Computed values

| Crystal | System | Method | Remark | QTAIM charge of the kicked Si atom prior to the kick [e] | Mean Bader charge on the bonded Si neighbors before the kick [e] |
|---|---|---|---|---|---|
| Si(100)-(2×1), with one F on each dimer atom | recoil ejection of SiF from the surface, kick 25° from the outward normal at a random open azimuth to the group SiF as a whole, which has 3 Si-Si bonds to the surface and whose Si lies 1.51 Å below the highest atom, 1.18 nm² cell at 0 K | DFT (r2SCAN) | Bader's method divides the host's own bonds unreliably | 0.82 | 0.26 |